First-principles data

Within DFT (r2SCAN), LiVN$_2$ (space group I$\bar{4}$2d) is found to have an a of 4.635 Å and a cell parameter along the c axis of 8.372 Å.